wurtzite GaN, K_Ga center, charge -1, spin 1/2, about Cs symmetry, nucleus: K with 5 N at 2.33 to 3.12 Å, part of the defect, 2.33 Å from the atom with the most spin by hybrid DFT (HSE06) (remark: the isotropic part lacks core polarization) => principal ³⁹K hyperfine value (smallest in size) 5.52 MHz, principal ³⁹K hyperfine value (middle in size) 5.52 MHz, principal ³⁹K hyperfine value (largest in size) 25.6 MHz